Computed values

ZrSiO4 (I41/amd); mBJ; calculated Tran–Blaha modified Becke–Johnson (TB-mBJ) electronic band gap 5.64 eV [experiment: band gap = 6.5 eV (body-centred tetragonal, approximate experimental value)]
MgCd3Te4 (Amm2); mBJ; calculated Tran–Blaha modified Becke–Johnson (TB-mBJ) electronic band gap 2.10 eV